Crystal & System & Method & Remark & Barrier to jump into a neighbouring Ta vacancy [eV] \\
\hline
Ta-site Ag in amorphous Ta39Al14N47 & sample mean, one value per site & PBEsol on r2SCAN geometries & not checked against measurements; a learned potential made the glass; some hops don't start from their lowest state; sites were chosen for an easy hop of the host's atom & 0.43 \\
Ta-site P in amorphous TaB2 & sample mean, one value per site & RPBE on r2SCAN geometries & not checked against measurements; a learned potential made the glass; sites were chosen for an easy hop of the host's atom & 0.55 \\
Ta-site Pt in amorphous TaC & sample mean, one value per site & PBEsol on r2SCAN geometries & not checked against measurements; a learned potential made the glass; other atoms move most in some hops; some hops don't start from their lowest state; sites were chosen for an easy hop of the host's atom & 0.49 \\
P on Ta's site in amorphous Ru50Ta50 & mean over sites & r2SCAN & not checked against measurements; a learned potential made the glass; only 2 sites gave a value; sites were chosen for an easy hop of the host's atom & 0.43 \\
Bi on Ta's site in amorphous Cu50Ta50 & mean over sites & RPBE on r2SCAN geometries & not checked against measurements; a learned potential made the glass; some hops end in hardly any well; only 2 sites gave a value; sites were chosen for an easy hop of the host's atom & 0.19 \\
Ta-site Be in amorphous Ta50N32O18 & sample mean, one value per site & r2SCAN & not checked against measurements; a learned potential made the glass; some hops end in hardly any well; some hops don't start from their lowest state; sites were chosen for an easy hop of the host's atom & 0.62 \\
In on Ta's site in amorphous Ru37Ta37N26 & mean over sites & r2SCAN & not checked against measurements; a learned potential made the glass; only 2 sites gave a value; sites were chosen for an easy hop of the host's atom & 0.43 \\
Ta-site Au in amorphous Ta39Al14N47 & sample mean, one value per site & PBEsol on r2SCAN geometries & not checked against measurements; a learned potential made the glass; some hops don't start from their lowest state; sites were chosen for an easy hop of the host's atom & 0.62 \\
Ta-site P in amorphous Ni50Ta50 & sample mean, one value per site & RPBE on r2SCAN geometries & not checked against measurements; a learned potential made the glass; only 2 sites gave a value; sites were chosen for an easy hop of the host's atom & 0.79 \\